{"formula": "Ag2Au3In", "sg": "C2", "xc": "SevenNet-l3i5 (machine-learned potential)", "S-wave velocity of the polycrystalline material [km s⁻¹]": 0.894, "elastic-constant Debye temperature TD [K]": 114.2}
{"formula": "Ni5PdCo2", "sg": "No. 160", "xc": "PBEsol", "S-wave velocity of the polycrystalline material [km s⁻¹]": 3.301, "elastic-constant Debye temperature TD [K]": 492.8}
{"formula": "Ni12W2Re", "sg": "No. 87", "xc": "PBEsol", "S-wave velocity of the polycrystalline material [km s⁻¹]": 3.053, "elastic-constant Debye temperature TD [K]": 454.3}
{"formula": "Al2Mo2TaW3", "sg": "No. 25", "xc": "r2SCAN", "S-wave velocity of the polycrystalline material [km s⁻¹]": 3.247, "elastic-constant Debye temperature TD [K]": 430.4}
{"formula": "Cd2ZnCo6Si3", "sg": "No. 65", "xc": "r2SCAN", "S-wave velocity of the polycrystalline material [km s⁻¹]": 3.331, "elastic-constant Debye temperature TD [K]": 484.5}
{"formula": "Cu6PtPdCd3Mg", "sg": "No. 160", "xc": "PET-OMat-S (machine-learned potential)", "S-wave velocity of the polycrystalline material [km s⁻¹]": 2.041, "elastic-constant Debye temperature TD [K]": 274.1}
{"formula": "Pt5NiFe", "sg": "No. 44", "xc": "SevenNet-0 (machine-learned potential)", "S-wave velocity of the polycrystalline material [km s⁻¹]": 1.649, "elastic-constant Debye temperature TD [K]": 228.6}
{"formula": "ZnCdSiGeAs4", "sg": "No. 82", "xc": "PBEsol", "S-wave velocity of the polycrystalline material [km s⁻¹]": 2.606, "elastic-constant Debye temperature TD [K]": 303.6}
{"formula": "Sn2GeSi", "sg": "Pm", "xc": "PBEsol", "S-wave velocity of the polycrystalline material [km s⁻¹]": 2.533, "elastic-constant Debye temperature TD [K]": 277.4}
{"formula": "PtPdTi10", "sg": "No. 12", "xc": "r2SCAN", "S-wave velocity of the polycrystalline material [km s⁻¹]": 2.547, "elastic-constant Debye temperature TD [K]": 335.7}
{"formula": "Cu3Ca2SrO6", "sg": "No. 12", "xc": "r2SCAN", "S-wave velocity of the polycrystalline material [km s⁻¹]": 3.762, "elastic-constant Debye temperature TD [K]": 541.7}
{"formula": "In2Sc3Lu3O", "sg": "No. 42", "xc": "MACE-MPA-0 (machine-learned potential)", "S-wave velocity of the polycrystalline material [km s⁻¹]": 2.356, "elastic-constant Debye temperature TD [K]": 277.3}
{"formula": "Ba3Sr3La2In8", "sg": "I4/mmm", "xc": "PBEsol", "S-wave velocity of the polycrystalline material [km s⁻¹]": 1.757, "elastic-constant Debye temperature TD [K]": 181.4}
{"formula": "InSc3Si4O14", "sg": "No. 166", "xc": "PBEsol", "S-wave velocity of the polycrystalline material [km s⁻¹]": 5.459, "elastic-constant Debye temperature TD [K]": 861.0}
{"formula": "Bi2ZnMg3Sb2N8", "sg": "No. 1", "xc": "MACE-MPA-0+D3(BJ) (machine-learned potential)", "remark": "doubtful: it relaxed to a cell whose proportions differ from the given one's by over 8%", "S-wave velocity of the polycrystalline material [km s⁻¹]": 2.387, "elastic-constant Debye temperature TD [K]": 325.1}
{"formula": "LaY2In3Se6", "sg": "C2/m", "xc": "PET-OMAD-S (machine-learned potential)", "S-wave velocity of the polycrystalline material [km s⁻¹]": 1.807, "elastic-constant Debye temperature TD [K]": 197.6}